{"compound": "α-cristobalite SiO2(101) surface with 4.9 single silanol groups per nm²", "system": "band of the antisymmetric deformation of CH3 bonded to Mo (2 modes per cell) at the reacting site after the step O-MoCl4* + AlMe3 → O-MoMeCl3* + AlMe2Cl (earlier: MoCl5 binds at O-H and loses Cl as HCl), cell area 1.6 nm²", "method": "r2SCAN+rVV10", "remark": "such values missed their lab check in r2SCAN+rVV10; the product may have lower forms", "intensity-weighted harmonic frequency ΣI_iω_i/ΣI_i [1/cm]": 1409, "harmonic frequency ω of the deuterated analog (D for H) [1/cm]": 1027}
{"compound": "monoclinic ZrO2", "space_group": "P21/c, monoclinic", "system": "Si_{Zr}-Ge_{Zr} associate, charge 0, C1 symmetry, local vibrational mode: the 2nd highest of 2, mainly a stretch of O-Si", "method": "DFT-r2SCAN", "remark": "its lab check passed, but had no case like this", "vibrational frequency in the harmonic approximation [1/cm]": 875, "harmonic wavenumber for ²⁸Si → ³⁰Si isotopic substitution at the Si atom of the defect [1/cm]": 867, "¹⁸O-labelled mode wavenumber in the harmonic approximation (label replacing one ¹⁶O at 1.65 Å from the Si of the defect) [1/cm]": 850}
{"compound": "bare monoclinic HfO2(-111)", "system": "band of the Si-O stretch of O bonded to two Hf and Si (mixed with the skeletal bend at Si bonded to three C and O; one mode per cell) at the reacting site after the step SiMe3Cl → SiMe3* + Cl*, 1.3 nm² cell", "method": "rev-vdW-DF2", "remark": "such values missed their lab check in r2SCAN+rVV10; the product may have lower forms", "vibrational frequency in the harmonic approximation [1/cm]": 847}
{"compound": "otherwise H-covered Si(110)", "system": "gain peak (mostly the Si-H stretch of SiH bonded to three Si; the higher in wavenumber of 2 such) in the infrared difference spectrum (after less before, reacting groups only, field normal to the surface, 20 cm-1 line width) of the step GaCl3(g) → GaCl2* + Cl* (at two bonded surface atoms (bare Si and bare Si)), 1.3 nm² cell", "method": "r2SCAN+rVV10", "remark": "the product may have lower forms", "vibrational frequency in the harmonic approximation [1/cm]": 2180}
{"compound": "uncovered (0001) face of ruthenium", "system": "band of the in-plane vibration of H bonded to three Ru (2 modes per cell) at the reacting site after the step RuCp2 → C10H9Ru* + H* (RuCp2 dissociates at a C-H bond of a ring), cell area 1.0 nm²", "method": "rev-vdW-DF2", "remark": "such values missed their lab check in r2SCAN+rVV10; the product may have lower forms", "intensity-weighted harmonic frequency ΣI_iω_i/ΣI_i [1/cm]": 779}
{"compound": "β-Si3N4(0001) with 6.0 NH2 and 6.0 NH per nm²", "system": "band of the symmetric N-H stretch of weakly hydrogen-bonded NH2 bonded to Hf and Si (2 modes per cell) at the reacting site after the step N-H* + N-Hf(NH2)3* → (N)2Hf(NH2)2* + NH3 (earlier: HfCl4 binds at N-H and loses Cl as HCl, then NH3 replaces the grafted group's Cl with NH2, releasing HCl (three times)), 1.5 nm² cell", "method": "DFT-PBEsol", "remark": "such values missed their lab check in r2SCAN+rVV10; the product may have lower forms", "intensity-weighted harmonic frequency ΣI_iω_i/ΣI_i [1/cm]": 3293}
{"compound": "bixbyite In2O3", "system": "O_{i}-Si_{In} associate, charge +1, C1 symmetry, local vibrational mode: the 3rd highest of 5 found about its light atoms, mainly a stretch of O-Si", "method": "DFT-r2SCAN", "remark": "its lab check passed, but had no case like this", "vibrational frequency in the harmonic approximation [1/cm]": 729, "harmonic wavenumber for ²⁸Si → ³⁰Si isotopic substitution at the Si atom of the defect [1/cm]": 721, "harmonic frequency ω with the defect oxygen atom labeled as ¹⁸O instead of ¹⁶O [1/cm]": 727, "¹⁸O-labelled mode wavenumber in the harmonic approximation (label replacing one ¹⁶O at 1.72 Å from the Si of the defect) [1/cm]": 716}
{"compound": "amorphous InGaZnO4 with 6.9 OH/nm²", "system": "band of the wag of SiH2 bonded to N and O (one mode per cell) at the reacting site before the step O-H* + O-SiH2(NHtBu)* → (O)2SiH2* + tBuNH2 (earlier: SiH2(NHtBu)2 binds at O-H and loses NHtBu as tBuNH2), cell area 1.2 nm²", "method": "rev-vdW-DF2", "remark": "such values missed their lab check in r2SCAN+rVV10; one small patch, and a learned potential made the glass", "vibrational frequency in the harmonic approximation [1/cm]": 883}